Calculated properties

reaction Cu(acac)2(g) + 4 [AlH(CH3)2]2(g) → CuAl2(s) + 2 Al(acac)(CH3)2(g) + 4 Al(CH3)3(g) + 4 H2(g), acac: acetylacetonate
functional: rev-vdW-DF2
remark: this method missed its lab check, putting depositions too far uphill
electronic reaction energy ΔE$_{r}$: -3.11 eV
Δ$_{r}$G at 200 °C, p$_{i}$ = 1 bar for every gas: -6.58 eV
Δ$_{r}$G at 300 °C, p$_{i}$ = 1 bar for every gas: -7.25 eV
Δ$_{r}$G at 400 °C, p$_{i}$ = 1 bar for every gas: -7.91 eV

reaction Ni(iPr-amd)2(g) + 1/2 [AlCl3]2(g) + 1/2 H2(g) → NiAl(s) + 2 CH3CH(CH3)NC(CH3)NC(CH3)CH3(g) + 3 HCl(g), iPr-amd: N,N'-diisopropylacetamidinate
functional: optB88-vdW//rev-vdW-DF2
remark: this method missed its lab check, putting depositions too far uphill
electronic reaction energy ΔE$_{r}$: 3.50 eV
Δ$_{r}$G at 200 °C, p$_{i}$ = 1 bar for every gas: 0.75 eV
Δ$_{r}$G at 300 °C, p$_{i}$ = 1 bar for every gas: 0.25 eV
Δ$_{r}$G at 400 °C, p$_{i}$ = 1 bar for every gas: -0.25 eV